A pair made of a gallium vacancy and a substitutional scandium impurity at the gallium site in wurtzite GaN (charge -1, spin 1, about Cs symmetry, nucleus: N with 2 Ga at 1.85 Å and 1 Sc at 1.97 Å, 3.4 Å from the atom with the most spin) was studied in r2SCAN on HSE06 geometries, where its quadrupolar coupling constant CQ for nitrogen-14 equals 1.67 MHz and its atomic spin population (Voronoi partitioning) equals 0.111 electrons.
Within r2SCAN on HSE06 geometries, Mg on Al's site next to interstitial H in wurtzite AlN in P63mc (charge -1, spin 1/2, about Cs symmetry, nucleus: Al with 4 N at 1.87 to 1.90 Å, 4.0 Å from the atom with the most spin) (remark: this charge is never the stable one) is found to have a ²⁷Al quadrupolar coupling constant of 1.95 MHz and an atomic spin population (Voronoi partitioning) of 0.010 electrons.
A Ga atom (bonded to 5 O; 2.42 Å from the defect) at two interstitial H from a split H2 (charge 0; as one H on metal and a hydroxyl; the metals nearest to either H are Zn at 1.6 Å, Ga at 2.4 Å, Zn at 2.5 Å, Ga at 2.6 Å and Zn at 2.7 Å) in amorphous InGaZnO4 of low density (5.53 g/cm³) was studied in r2SCAN (remark: such values missed their lab check; a learned potential made the glass), where its ⁷¹Ga quadrupolar coupling constant C_Q equals 18.9 MHz and its EFG tensor asymmetry equals 0.69.
A substitutional ruthenium impurity at the gallium site in luzonite Ga0.75Al0.25As (alloy with an ordered atomic arrangement) was studied in r2SCAN with HSE06 band edges, where its highest thermodynamically stable charge state equals 1 e.